DFT results

Q: What does r2SCAN give for the B_N defect in GaN (charge state +4, B relaxed off-center, resembling an interstitial–vacancy pair) (remark: rough, as a distortion around the defect is nearly unstable)?
A: The B–N stretching force constant for the 3 nearest N atoms among the neighbors of B and of its initial site is 13.9 eV/Å², the B–Ga stretching force constant for the 3 nearest Ga atoms among the neighbors of B and of its initial site is 7.1 eV/Å², the stretching constant k(B–Ga) for the 4th–5th nearest Ga among atoms neighboring B or its starting site is 2.9 eV/Å², the stretching constant k(B–Ga) for the 6th nearest Ga among atoms neighboring B or its starting site is 0.3 eV/Å² and the stretching constant k(B–Ga) for the 7th nearest Ga among atoms neighboring B or its starting site is 0.1 eV/Å².